{"formula": "α-cristobalite SiO2(101) with 4.9 single silanols per nm²", "case": "O atom (in Cl2HMoO2; bonded to H and Mo; donating an H bond to O) of the adsorbed product of the step O-MoOCl3* + H2O → O-MoOCl2(OH)* + HCl (earlier: MoOCl4 binds at O-H and loses Cl as HCl), coverage 0.61 per nm²", "xc": "PBEsol ΔSCF on r²SCAN+rVV10 geometries", "remark": "its lab check passed, but had no case like this; the product may have lower forms", "E_B(O 1s) (adsorbate-free surface E_vac = 0, calibrated to one experimental line) [eV]": 537.48, "E_B(O 1s) − E_B(substrate O 1s) [eV]": -0.47}